solid Ga(tBu-dad)I2, crystallizing as discrete molecules in P21, with Z = 2 for the primitive cell; r2SCAN-D4//rev-vdW-DF2 (remark: the same calculation in rev-vdW-DF2 missed its lab check on differences between like compounds); static sublimation energy (no vibrations) 94.7 kJ/mol; sublimation enthalpy at 298 K (estimated as the static energy minus 2RT) 89.8 kJ/mol; D4 dispersion part of the static sublimation energy 60.4 kJ/mol
solid Fe(C5H4Me)2, molecular crystal, space group P21/c, 4 formula units per primitive cell; r2SCAN-D4//rev-vdW-DF2 (remark: the same calculation in rev-vdW-DF2 missed its lab check on differences between like compounds); static sublimation energy (no vibrations) 83.8 kJ/mol; sublimation enthalpy at 298 K (estimated as the static energy minus 2RT) 78.8 kJ/mol; D4 dispersion part of the static sublimation energy 52.8 kJ/mol
solid C7H12Cl3N3Si (SMILES Cl[Si-]1(Cl)(Cl)N2CCC[N+]3=C2N1CCC3), molecular crystal, sp. gr. P21/c, Z(primitive) = 4; rev-vdW-DF2 (remark: this method missed its lab check on differences between like compounds; this functional's sublimation energies depend on the pseudopotentials); static sublimation energy (no vibrations) 135.0 kJ/mol; sublimation enthalpy at 298 K (estimated as the static energy minus 2RT) 130.0 kJ/mol; energy to separate the crystal into unrelaxed molecules 147.2 kJ/mol; energy change of a free molecule on relaxing from its shape in the crystal -12.3 kJ/mol
solid Al(C14H28NSi3)(Et)2 (C14H28NSi3 has SMILES C[Si](C)(C)[C-]([Si](C)(C)C)[Si](C)(C)c1ccccn1), molecular crystal, space group P-1, 2 formula units per primitive cell; PBE0-D4//rev-vdW-DF2 (remark: the same calculation in rev-vdW-DF2 missed its lab check on differences between like compounds); static sublimation energy (no vibrations) 119.5 kJ/mol; sublimation enthalpy at 298 K (estimated as the static energy minus 2RT) 114.6 kJ/mol; D4 dispersion part of the static sublimation energy 128.9 kJ/mol
sublimation 1/4 Zn4(dmae)4(Et)4(s) → ZnC6H15NO(g), P21/c molecular crystal, primitive cell of 4 formula units, disorder represented by an ordered model; r2SCAN-D4//rev-vdW-DF2 (remark: the same calculation in rev-vdW-DF2 missed its lab check on differences between like compounds); static sublimation energy (no vibrations) 139.0 kJ/mol; sublimation enthalpy at 298 K (estimated as the static energy minus 2RT) 134.0 kJ/mol
Sc(C5H7O2)3(cr), molecular crystal, space group Pbca, 8 formula units per primitive cell, hypothetical packing copied from the V analogue; r2SCAN+rVV10//rev-vdW-DF2 (remark: the same calculation in rev-vdW-DF2 missed its lab check on differences between like compounds); static sublimation energy (no vibrations) 148.8 kJ/mol; sublimation enthalpy at 298 K 143.5 kJ/mol
the sublimation Zn3(C6H12NO)3(Me)3(s) → Zn3(C6H12NO)3(Me)3(g) (C6H12NO has SMILES CC([O-])=NC(C)(C)C), molecular crystal, space group P-1, 2 formula units per primitive cell; rev-vdW-DF2 (remark: this method missed its lab check on differences between like compounds; this functional's sublimation energies depend on the pseudopotentials); static sublimation energy (no vibrations) 155.9 kJ/mol; sublimation enthalpy at 298 K (estimated as the static energy minus 2RT) 150.9 kJ/mol; energy to separate the crystal into unrelaxed molecules 167.1 kJ/mol; energy change of a free molecule on relaxing from its shape in the crystal -11.2 kJ/mol
solid Cu(C5H2F7N2)2 (C5H2F7N2 has SMILES N=C(C(F)=C([NH-])C(F)(F)F)C(F)(F)F), molecular crystal, sp. gr. P21/c, Z(primitive) = 2; PBE0-D4//rev-vdW-DF2 (remark: the same calculation in rev-vdW-DF2 missed its lab check on differences between like compounds); static sublimation energy (no vibrations) 112.1 kJ/mol; sublimation enthalpy at 298 K 107.8 kJ/mol; D4 dispersion part of the static sublimation energy 121.3 kJ/mol